{"compound": "YFe₄Sn₆", "system": "thin (001)-oriented layer, thickness ≈ 9 Å, indices referred to the ordered cell, Si substituted for the outermost Sn", "method": "AM05", "work function [eV]": 4.75}
{"compound": "Co₂Ni₇", "system": "thin (112̄0)-oriented layer, film thickness ~8 Å, {211}-oriented with respect to the parent cubic axes", "method": "hybrid DFT (HSE06)", "remark": "doubtful", "work function [eV]": 4.15}
{"compound": "NbRu3", "space_group": "I4/mmm", "system": "(100) surface, 3.8 Å film", "method": "HSE03", "work function [eV]": 4.14}
{"compound": "(110) TiV₄Pt₅ surface", "space_group": "P4/mmm", "system": "film thickness 5.7 Å", "method": "DFT-PBEsol", "work function [eV]": 4.70}
{"compound": "(112̄0) Co₂PtTe₆ surface", "space_group": "P3̄1m", "system": "film thickness 13.4 Å", "method": "DFT-PBEsol", "work function [eV]": 4.90}
{"compound": "(110) MgSc₃Ir₂ surface", "space_group": "P4/mmm", "system": "film thickness 6.6 Å", "method": "DFT-PBEsol", "work function [eV]": 3.72}
{"compound": "(101̄0) BaMgAu surface", "space_group": "P6̄2m", "system": "film thickness 7.0 Å", "method": "hybrid DFT (HSE06)", "work function [eV]": 2.32}
{"compound": "(001) Zr₃Au₂Zn₄ surface", "space_group": "C2/m", "system": "film thickness 7.0 Å", "method": "HISS", "work function [eV]": 4.12}
{"compound": "YPdNiIn", "system": "thin (110)-oriented layer, ≈9 Å thick, In → Pb substitution at the outermost In sites", "method": "HISS+SOC", "work function [eV]": 3.32}
{"compound": "VTaCSe₂", "space_group": "P3m1", "system": "2D slab, thickness of 2 layers", "method": "MS-PBEl", "remark": "doubtful", "work function [eV]": 4.70}
{"compound": "MnPdTe₂", "space_group": "R3m", "system": "2D slab, 1L", "method": "r2SCAN+rVV10", "remark": "doubtful", "work function [eV]": 5.07}
{"compound": "Ti3MoRu2", "space_group": "P4/mmm", "system": "(101) surface, 11.6 Å film", "method": "BEEF-vdW", "work function [eV]": 3.98}
{"compound": "(001) Hf₂Sn surface", "space_group": "I4/mmm", "system": "film thickness 14.4 Å", "method": "vdW-DF-C09", "work function [eV]": 3.43}
{"compound": "Sc5CoGa4", "space_group": "P4/mmm", "system": "(110) surface, 9.1 Å film", "method": "hybrid DFT (HSE06)", "work function [eV]": 3.84}
{"compound": "(100) Ti₃Co surface", "space_group": "Imm2", "system": "film thickness 4.3 Å", "method": "DFT (r2SCAN)", "remark": "doubtful", "work function [eV]": 3.52}
{"compound": "CuIn", "system": "(10-10) film, about 11 Å thick", "method": "MS0", "work function [eV]": 4.38}
{"compound": "(100) ZrTi₄Ir surface", "space_group": "C2/m", "system": "film thickness 8.1 Å", "method": "hybrid DFT (HSE06)", "work function [eV]": 3.50}
{"compound": "PtAl4Si", "space_group": "R-3m", "system": "(10-10) surface, 6.1 Å film", "method": "optB88-vdW", "work function [eV]": 4.55}
{"compound": "(112̄0) BaGa surface", "space_group": "P6₃/mmc", "system": "film thickness 14.0 Å", "method": "DFT-PBEsol", "work function [eV]": 2.73}
{"compound": "La₂SeSTe₄", "space_group": "Amm2", "system": "2D slab, thickness of 2 layers", "method": "r2SCAN+D3(BJ)", "remark": "doubtful: the differences between the cells may be largely numerical noise or rounding", "work function [eV]": 4.96}
{"compound": "(010) MoCoGe₄ surface", "space_group": "Pmc2₁", "system": "film thickness 16.1 Å", "method": "DFT (r2SCAN)", "remark": "doubtful: the cells may differ in a second way, such as a distortion that only some of them made, so their differences needn't come from the stated change", "work function [eV]": 4.33}
{"compound": "(112̄0) Mg₄Pt₂GaSi surface", "space_group": "P6̄m2", "system": "film thickness 10.8 Å", "method": "DFT-PBEsol", "work function [eV]": 4.26}
{"compound": "(101̄1) ZrCo₆Si₆ surface", "space_group": "P6/mmm", "system": "film thickness 3.7 Å", "method": "DFT-PBEsol", "work function [eV]": 4.95}
{"compound": "(112̄0) Ca₂Cu₃ surface", "space_group": "P3̄m1", "system": "film thickness 8.2 Å", "method": "DFT (r2SCAN)", "work function [eV]": 3.30}
{"compound": "(100) SrFeCoSi₂ surface", "space_group": "I4̄m2", "system": "film thickness 11.9 Å", "method": "DFT-PBEsol", "work function [eV]": 3.86}
{"compound": "(112̄0) TaMoN surface", "space_group": "R3m", "system": "film thickness 5.9 Å", "method": "rev-vdW-DF2", "work function [eV]": 3.54}
{"compound": "ZrTiAg", "system": "thin (101)-oriented layer, ≈10 Å thick, Ag → Au substitution at the outermost Ag sites", "method": "BEEF-vdW", "work function [eV]": 4.17}
{"compound": "(112̄0) Zr₂Ni₃CuGa₂ surface", "space_group": "P3m1", "system": "film thickness 8.2 Å", "method": "hybrid DFT (HSE06)", "work function [eV]": 4.21}
{"compound": "MnCr₂TaO₈", "system": "thin (010)-oriented layer, thickness ≈ 10 Å, indices referred to the ordered cell", "method": "DFT-PBEsol", "remark": "not the ground state", "work function [eV]": 6.02}
{"compound": "(010) SrRh₂Ga₂ surface", "space_group": "Fddd", "system": "film thickness 5.2 Å", "method": "hybrid DFT (HSE06)", "work function [eV]": 3.90}
{"compound": "(100) V₂MoB₄ surface", "space_group": "Immm", "system": "film thickness 6.0 Å", "method": "hybrid DFT (HSE06)", "work function [eV]": 4.64}
{"compound": "(100) CaPtPdGa₂ surface", "space_group": "P4/nmm", "system": "film thickness 8.2 Å", "method": "HISS", "work function [eV]": 3.70}